MgZn5 [R32]; r2SCAN meta-GGA; phonon resistivity ρph perpendicular to c at T = 300 K: 13.55 micro-ohm cm; phonon-limited electrical resistivity ρc at 300 K: 7.450 micro-ohm cm; electron-phonon coupling strength λ: 0.483; conduction-electron mean free path at 300 K: 11.29 nm [measured: MgZn5 (phase not stated): resistivity = 23.697 μΩ cm (polycrystal, 313 K, electrical conductivity, deformed sample)]
TaMoCo6 [P-6m2]; r2SCAN meta-GGA; phonon resistivity ρph perpendicular to c at T = 300 K: 20.09 micro-ohm cm; phonon-limited electrical resistivity ρc at 300 K: 12.82 micro-ohm cm; electron-phonon coupling strength λ: 0.247; conduction-electron mean free path at 300 K: 7.952 nm
ZrTi3C4 [I4/mmm]; r2SCAN meta-GGA; phonon resistivity ρph perpendicular to c at T = 300 K: 19.27 micro-ohm cm; phonon-limited electrical resistivity ρc at 300 K: 16.61 micro-ohm cm; electron-phonon coupling strength λ: 0.232; conduction-electron mean free path at 300 K: 17.27 nm
CuZnGa [P-62m]; r2SCAN meta-GGA; phonon resistivity ρph perpendicular to c at T = 300 K: 12.13 micro-ohm cm; phonon-limited electrical resistivity ρc at 300 K: 11.11 micro-ohm cm; electron-phonon coupling strength λ: 0.514; conduction-electron mean free path at 300 K: 11.82 nm
TiTaNb2Mo4 [R-3m], lattice parameters set to TiTaW2Mo4 values; DFT (PBEsol); phonon resistivity ρph perpendicular to c at T = 300 K: 8.839 micro-ohm cm; phonon-limited electrical resistivity ρc at 300 K: 8.614 micro-ohm cm; electron-phonon coupling strength λ: 0.472; conduction-electron mean free path at 300 K: 8.252 nm
InY4Zn2Al [R-3m]; r2SCAN meta-GGA; phonon resistivity ρph perpendicular to c at T = 300 K: 46.23 micro-ohm cm; phonon-limited electrical resistivity ρc at 300 K: 64.51 micro-ohm cm; electron-phonon coupling strength λ: 0.256; conduction-electron mean free path at 300 K: 6.761 nm
CaPtCu4 [P-6m2]; r2SCAN meta-GGA; phonon resistivity ρph perpendicular to c at T = 300 K: 9.400 micro-ohm cm; phonon-limited electrical resistivity ρc at 300 K: 7.336 micro-ohm cm; electron-phonon coupling strength λ: 0.189; conduction-electron mean free path at 300 K: 18.27 nm
B3N2As [P3m1]; DFT (PBEsol); phonon resistivity ρph perpendicular to c at T = 300 K: 14.20 micro-ohm cm; phonon-limited electrical resistivity ρc at 300 K: 25.05 micro-ohm cm; electron-phonon coupling strength λ: 0.423; conduction-electron mean free path at 300 K: 11.57 nm